First-principles data

| Compound | Symmetry | System | Theory | Remark | Result | lab value |
|---|---|---|---|---|---|---|
| InGaAlP3 | Imm2 | (010) face, 9.9 Å film | HSE06@PBE | - | conduction band minimum below the vacuum level 4.14 eV | - |
| Ga2Al5As7 | P1 | Zn substituting for Ga, 1 in 4 | PBEsol | - | calculated largest energy gap near the Fermi level 1.286 eV; calculated energy of the lowest unoccupied state relative to the highest occupied state 0.000 eV | - |
| 3R-MoS2 | - | isolated sheet, 3 layers | LDA | - | me* 0.73 m_0 | - |
| KSbSe2 | P2/c | - | PET-MAD-S 1.6 (machine-learned potential) | - | incompressibility 16 GPa | - |
| rhombohedral WS2 | - | - | PBE0@PBE | - | calculated bandgap energy 2.03 eV | optical gap = 2.07 eV (3R) |
| SnPb3TeSSe2 | - | isolated sheet | SCAN | doubtful | conduction band minimum below the vacuum level 3.12 eV | - |
| Pb2ZrTiO6 | I4mm | - | LDA | doubtful: the cell and its end members may not have kept one structure | ΔE_mix vs. P4mm PbTiO3 and P4mm PbZrO3 2.270 meV per atom | - |
| Ba3ZrHf2O9 | P4/mmm | - | HSE06 | - | calculated largest energy gap near the Fermi level 4.970 eV; calculated energy of the lowest unoccupied state relative to the highest occupied state 4.970 eV | - |